Simulation summary

Q: What does hybrid DFT (HSE06) give for a substitutional P atom in cubic diamond (carbon)?
A: The total magnetisation (charge state +1) is 0 μ_B and the total magnetisation (charge state 0) is 1 μ_B.